First-principles data

With N12, we obtain for a S_P center (site 4 of 6) in β-OsP4 (P-1, triclinic) (on 1 of 36 sublattice sites) a net μ_spin per cell of 0.999 μB and a largest atomic spin magnetic moment of 0.233 μB. Calculations on GaAl2BAs4 (Pmm2) with LDA yield a theoretical largest E_g near the Fermi energy of 0.623 eV and a theoretical highest occupied to lowest unoccupied eigenvalue gap of 0.623 eV. Calculations on an O_Cl center (10-fold site) in SrBaCl4 (R-3m, rhombohedral) (on 1 of 16 sublattice sites) with HSE06 (remark: doubtful) yield a theoretical largest E_g near the Fermi energy of 3.743 eV. Calculations on a neutral H_i center in rock-salt SrS (Fm-3m, cubic) (32-atom host supercell) with GW (G0W0 from r2SCAN) yield a theoretical highest occupied to lowest unoccupied eigenvalue gap of 1.923 eV.